Q: What does r2SCAN+rVV10 give for the reaction Mg-O + HF → Mg-F + H-O of one molecule with one Mg-O bond in amorphous CaMgSi2O6 (at one 1.97 Å bond picked as typical, with the attacked Mg bonded to 4 O, and the leaving O to 1 Si and 2 Mg at angles of 112° and 125° to the bond, in the product) (remark: a learned potential made the glass; other bonds change too; the molecule falls apart with no barrier; the attacked bond doesn't fully break)?
A: The net atomic charge on the attacked Mg (Bader) is 1.69 e, the net Bader charge on the departing O is -1.56 e, the net atomic charge of the molecule's F from Bader analysis is -0.84 e and the Bader effective charge of the H atom that undergoes transfer is 0.68 e.